Calculated properties

Calculations on LaIrPO (space group P4/nmm) with HSE06 hybrid DFT yield a computed band gap with SOC of 0.00 eV.
With r2SCAN+rVV10, we obtain for Sn5AsSe4 (space group I4/m, No. 87) an imaginary dielectric function ε_2 (interband only) at 0.5 eV of 21, an imaginary dielectric function ε_2 (interband only) at 0.75 eV of 8.9, an imaginary dielectric function ε_2 (interband only) at 1 eV of 10, an imaginary dielectric function ε_2 (interband only) at 1.25 eV of 16, an imaginary dielectric function ε_2 (interband only) at 1.5 eV of 27 and an imaginary dielectric function ε_2 (interband only) at 2 eV of 47.